{"formula": "hydroxylated α-cristobalite SiO2(101) (single silanols, 4.9 OH/nm²)", "case": "band of the O-H stretch of weakly hydrogen-bonded OH bonded to Si (the lower in wavenumber of 2 such; 2 modes per cell) at the reacting site before the step O-H* + HfI4 → O-HfI3* + HI, 1.6 nm² cell", "xc": "rev-vdW-DF2", "remark": "such values missed their lab check in r2SCAN+rVV10", "ω_harm (intensity-weighted mean) [cm-1]": 3539}